DFT results

According to DFT (r2SCAN), interstitial Mn in monoclinic HfO2 [P21/c] (in the lowest form on its migration path) (remark: a rival form or path lies close; not checked against measurements) has a charge-state +3 relaxation volume, Fermi level pinned to the valence band edge of 8.3 Å3 and a relaxation volume ΔV_rel of the +3 charge state, Fermi energy at the conduction band edge of 10.9 Å3. According to hybrid DFT (HSE06), a defect pair of a vacant C site and O incorporated on the C sublattice in 4H-silicon carbide (ground-state configuration in each charge state) (remark: not checked against measurements) has an Ω_rel at q = 0 of -1.7 Å3, a biaxial strain coefficient of the formation energy, (001) plane, tensile strain positive, charge state q = 0 of 248 meV/%, a dE_f/dε for uniaxial stress ∥ [100] (ε > 0 in tension, q = 0, min. over orientations) of -69 meV/% and a maximum ∂E_form/∂ε over orientations, uniaxial tension along [100] with lateral relaxation, charge state 0 of 182 meV/%.